When CoFe₃Ni₄ (space group P4/mmm, #123) is calculated with DFT (PBEsol), the phonon-limited resistivity along the most conductive direction at 300 K is 2.44 μΩ·cm, the mean spin polarization of the phonon-limited electrical conductivity is 89 %, the magnitude of the average transport spin polarization (electron–phonon scattering only) is 89 % and the phonon-limited current spin polarization P, maximized over direction is 89 %.
When Cs2Au5In8 (space group P3m1) (spin-orbit: if heavy) is calculated with the Boltzmann equation for a metal (on r2SCAN's electron-phonon coupling, with PBEsol's spin-orbit correction), the ρ_ph(300 K) from r2SCAN with any SOC correction is 36.19 μΩ·cm, the phonon-limited resistivity along the most conductive direction at 300 K is 24.19 μΩ·cm, the electrical resistivity anisotropy ratio (max/min) is 201.71, the electronic mean free path ℓ at T = 300 K from r²SCAN, with any spin–orbit coupling correction included is 8.7 nm, the Drude relaxation time at 300 K (r2SCAN, with any spin-orbit correction) is 10.7 fs and the r2SCAN square-wire resistivity ρ (w = 8 nm, T = 300 K, any SOC correction included) is 38.8 μΩ·cm.
When AlLi₃Pd₄ (space group Im3̄m, #229) is calculated with DFT (PBEsol), the ΔH_f is -0.6 eV atom⁻¹.
We ran r2SCAN, from the optical spectrum on BiGaIn₂O₅ (space group P6̄m2, #187) and found that its free-carrier plasma energy is 4.69 eV.
When LiC (space group Cmcm) is calculated with DFT (r2SCAN), the ρ is 1.90 g cm⁻³, the energy above the lowest-energy combination of other phases is 158 meV atom⁻¹, the E_coh per atom is 4.53 eV atom⁻¹ and the electronic DOS g(E_F) is 0.17 per eV per atom. As measured, LiC (orthorhombic, Immm) has a density of 1.3 g/cm³.
We ran r2SCAN+U on ClCrGaO₄V (space group P1̄, #2) and found that its maximum local moment m_max is 2.38 μB, its magnetisation μ_0M is 0.00 T and its energy advantage of parallel spin alignment over the best alternative arrangement is -1 meV per magnetic atom.
When CoIn₂MnO₆ (space group R3, #146) is calculated with r2SCAN+U, the ΔH_f is -1.8 eV atom⁻¹.
When the (100) surface of TlRuI3 (space group Pnma) is calculated with r2SCAN+rVV10, the specific surface energy is 0.4 J/m2.
We ran DFT (r2SCAN) on RuSi2 (space group Cmce) and found that its r2SCAN electronic dielectric constant is 17.89.
We ran phonons alone in PBEsol, at 300 K on Ca₂H₉LiNi₃ (space group P3̄m1, #164) and found that its electron mean free path λ (300 K) is 37.2 nm.
When Ti3W2ReSi12 (space group C222) is calculated with DFT (r2SCAN), the ρ is 7.09 g cm⁻³, the energy above the lowest-energy combination of other phases is 22 meV atom⁻¹, the E_coh per atom is 5.62 eV atom⁻¹ and the electronic DOS g(E_F) is 0.49 per eV per atom.
We ran DFT (r2SCAN) on Ag₄AuCa (space group F4̄3m, #216) and found that its volume is 20 Å3/atom.
When As₄Ga₂MgSi (space group I4̄2m, #121) is calculated with r2SCAN+rVV10, the ΔH_f is -0.4 eV atom⁻¹.
When HfNNbO₃ (space group P2₁, #4) is calculated with HSE06, of the electrons alone, at long wavelengths, the birefringence is 0.162 and the index of refraction is 2.429.
We ran Boltzmann equation in PET-MAD, on a structure that the potential relaxed and DFT didn't on ThBiH (space group P-6m2) (temperature: 300) and found that its off-diagonal share of the lattice thermal conductivity at 300 K in an MLIP-based BTE calculation is 0.97 %, its 4-phonon scattering normalised by total scattering for heat-transporting modes at 300 K (phonon Boltzmann equation, MLFF) is 11.3 %, its phonon mean-free-path at a normalised accumulated thermal conductivity of 0.5 at 300 K (Peierls–Boltzmann equation, ML interatomic potential) is 31.0 nm, its 300 K lattice thermal conductivity (LTC) along a from the Peierls–Boltzmann equation using a machine-learned potential is 6.39 W/m·K, its lattice thermal conductivity κ_b at 300 K from BTE calculations with an ML potential is 6.39 W/m·K and its κ_ph ∥ c (300 K, BTE, ML potential) is 11.94 W/m·K.
When Ag₂Sn₂Te₃ (space group R3̄m, #166) is calculated with HSE06+D3, the ΔH_f is -0.2 eV atom⁻¹.